First-principles data

We ran r2SCAN meta-GGA on Mg3ScAlN4 (space group P21/c) and found that its atomic volume is 11.7 Å^3/atom. We ran r2SCAN meta-GGA on trigonal Na2Mg6(CO3)7 (space group P-3c1, no. 165) and found that its atomic volume is 9.6 Å^3/atom. When AlTaWO7 (space group P21/c) (no spin) is calculated with r²SCAN+rVV10, the atomic volume is 10.6 Å^3/atom. When Ni3SnO5 (space group Cm) is calculated with r²SCAN+U+rVV10, the atomic volume is 10.7 Å^3/atom.